According to HISS, a Ga dangling bond (backed by two As and one O) with added H near the interface of Al2O3 on Ga-terminated GaAs(001) (0.5 Å into the GaAs from interface 2, the lower cation-terminated (001) face of GaAs against Al2O3) (remark: one site in one model; shallow levels aren't counted; a lower structure may be missing) has a stable charge from the valence band maximum to the conduction band minimum of GaAs of 0.00 e. According to r²SCAN, a three-Ga-backed As dangling-bond trap near the HfO2-on-GaAs(110) interface (0.9 Å into the GaAs from interface 1, the upper (110) face of GaAs against HfO2) (remark: one site in one model; shallow levels aren't counted) has a stable charge from the valence band maximum to the conduction band minimum of GaAs of -1 e.